- amorphous-phase InGaZnO4, Zn atom (bonded to 5 O; 2.68 Å from the defect) at interstitial H (charge -1; as a hydroxyl; nearest metals Zn at 2.5 Å, Ga at 2.6 Å, Ga at 2.6 Å, Zn at 2.7 Å and In at 3.0 Å): DFT-r2SCAN (remark: not checked against measurements; a learned potential made the glass; it may ionize in a larger cell; metals trap two of the electrons, and in HSE06 such forms are almost never as stable as charge +1; includes a lasting rearrangement of the glass; without the cell's charged background, about 0.2 eV higher per unit of positive charge; with the core hole its sign may differ) initial-state Zn 1s binding-energy shift (relative to its element's mean in the defect-free film) -0.20 eV, initial-state Zn 1s binding-energy shift (relative to the same atom without the defect) 0.22 eV
- amorphous In-Zn oxide (In:Zn = 1:3), Zn atom (bonded to 4 O; 2.79 Å from the defect) at interstitial H (charge -1; as H on metal; nearest metals Zn at 1.6 Å, Zn at 1.7 Å, Zn at 2.6 Å, Zn at 2.6 Å and Zn at 2.8 Å): DFT-r2SCAN (remark: not checked against measurements; a learned potential made the glass; usually not the lowest form at this charge; includes a lasting rearrangement of the glass; without the cell's charged background, about 0.2 eV higher per unit of positive charge; with the core hole its sign may differ) initial-state Zn 1s binding-energy shift (relative to its element's mean in the defect-free film) -0.01 eV, initial-state Zn 1s binding-energy shift (relative to the same atom without the defect) -0.54 eV
- non-crystalline In–Ga–Zn oxide with [In]:[Ga]:[Zn] = 1:3:2, Zn atom (bonded to 4 O; to 5 O without the defect; 2.04 Å from the defect) at an O vacancy (charge 0; the missing O was bonded to 1 Ga and 3 Zn; nearest metals Zn at 1.4 Å, Ga at 1.6 Å, Zn at 2.0 Å, Zn at 2.0 Å and Ga at 3.1 Å): DFT-r2SCAN (remark: not checked against measurements; a learned potential made the glass; with the core hole its sign may differ) initial-state Zn 1s binding-energy shift (relative to its element's mean in the defect-free film) 0.26 eV, initial-state Zn 1s binding-energy shift (relative to the same atom without the defect) 0.78 eV
- non-crystalline In–Ga–Zn oxide with [In]:[Ga]:[Zn] = 1:1:4, Zn atom (bonded to 4 O; 3.21 Å from the defect) at an O vacancy holding two H (charge +2; as one H on metal and a hydroxyl; the missing O was bonded to 1 In and 3 Zn; nearest metals Zn at 1.9 Å, Zn at 2.0 Å, Zn at 2.4 Å, In at 2.6 Å and Ga at 3.1 Å): DFT-r2SCAN (remark: not checked against measurements; a learned potential made the glass; without the cell's charged background, about 0.2 eV higher per unit of positive charge; with the core hole its sign may differ) initial-state Zn 1s binding-energy shift (relative to its element's mean in the defect-free film) -0.01 eV, initial-state Zn 1s binding-energy shift (relative to the same atom without the defect) 0.24 eV
- non-crystalline In–Ga–Zn oxide with [In]:[Ga]:[Zn] = 1:3:6, Zn atom (bonded to 4 O; 2.28 Å from the defect) at interstitial H (charge -1; as a hydroxyl; nearest metals Zn at 2.3 Å, Zn at 2.4 Å, Ga at 2.4 Å, Zn at 2.7 Å and Zn at 2.9 Å): DFT-r2SCAN (remark: not checked against measurements; a learned potential made the glass; metals trap two of the electrons, and in HSE06 such forms are almost never as stable as charge +1; without the cell's charged background, about 0.2 eV higher per unit of positive charge; with the core hole its sign may differ) initial-state Zn 1s binding-energy shift (relative to its element's mean in the defect-free film) 0.27 eV, initial-state Zn 1s binding-energy shift (relative to the same atom without the defect) 0.28 eV
- non-crystalline In–Ga–Zn oxide with [In]:[Ga]:[Zn] = 2:1:1, Zn atom (bonded to 4 O; 3.22 Å from the defect) at an O vacancy holding two H (charge +2; as one H on metal and a hydroxyl; the missing O was bonded to 2 In and 2 Zn; nearest metals Zn at 1.9 Å, In at 2.2 Å, In at 2.2 Å, Zn at 2.6 Å and Zn at 3.5 Å): DFT-r2SCAN (remark: not checked against measurements; a learned potential made the glass; without the cell's charged background, about 0.2 eV higher per unit of positive charge; with the core hole its sign may differ) initial-state Zn 1s binding-energy shift (relative to its element's mean in the defect-free film) -0.05 eV, initial-state Zn 1s binding-energy shift (relative to the same atom without the defect) 0.08 eV
- amorphous ternary oxide containing indium and zinc in a mole ratio of 1 to 1, Zn atom (bonded to 4 O; 2.42 Å from the defect) at interstitial H (charge -1; as H on metal; nearest metals Zn at 1.6 Å, In at 1.9 Å, Zn at 2.4 Å, Zn at 2.7 Å and In at 2.8 Å): DFT-r2SCAN (remark: not checked against measurements; a learned potential made the glass; usually not the lowest form at this charge; without the cell's charged background, about 0.2 eV higher per unit of positive charge; with the core hole its sign may differ) initial-state Zn 1s binding-energy shift (relative to its element's mean in the defect-free film) -0.61 eV, initial-state Zn 1s binding-energy shift (relative to the same atom without the defect) -0.09 eV
- non-crystalline In–Ga–Zn oxide with [In]:[Ga]:[Zn] = 1:1:2, Zn atom (bonded to 4 O; 3.42 Å from the defect) at interstitial H (charge +1; as a hydroxyl; nearest metals Ga at 2.3 Å, Zn at 2.4 Å, Zn at 2.5 Å, Zn at 2.6 Å and In at 3.1 Å): DFT-r2SCAN (remark: not checked against measurements; a learned potential made the glass; without the cell's charged background, about 0.2 eV higher per unit of positive charge; with the core hole its sign may differ) initial-state Zn 1s binding-energy shift (relative to its element's mean in the defect-free film) 0.29 eV, initial-state Zn 1s binding-energy shift (relative to the same atom without the defect) 0.11 eV
- non-crystalline In–Ga–Zn oxide with [In]:[Ga]:[Zn] = 5:1:3, Zn atom (neighbours O at 2.06, 2.07, 2.10 and 2.22 Å; H at 1.72 Å; nearest metal Zn at 3.02 Å; 1.72 Å from the defect) at interstitial H (charge -1; as H on metal; nearest metals Zn at 1.7 Å, In at 2.0 Å, In at 3.0 Å, Zn at 3.1 Å and In at 3.5 Å): DFT-r2SCAN (remark: not checked against measurements; a learned potential made the glass; usually not the lowest form at this charge; without the cell's charged background, about 0.2 eV higher per unit of positive charge; with the core hole its sign may differ) initial-state Zn 1s binding-energy shift (relative to its element's mean in the defect-free film) -0.14 eV, initial-state Zn 1s binding-energy shift (relative to the same atom without the defect) -0.17 eV
- amorphous ternary oxide containing gallium and zinc in a mole ratio of 1 to 2, Zn atom (bonded to 5 O; 3.85 Å from the defect) at an O vacancy holding two H (charge +2; as one H on metal and a hydroxyl; the missing O was bonded to 1 Ga and 3 Zn; nearest metals Ga at 1.9 Å, Zn at 1.9 Å, Zn at 2.1 Å, Zn at 2.8 Å and Zn at 3.3 Å): DFT-r2SCAN (remark: not checked against measurements; a learned potential made the glass; without the cell's charged background, about 0.2 eV higher per unit of positive charge; with the core hole its sign may differ) initial-state Zn 1s binding-energy shift (relative to its element's mean in the defect-free film) -0.55 eV, initial-state Zn 1s binding-energy shift (relative to the same atom without the defect) -0.03 eV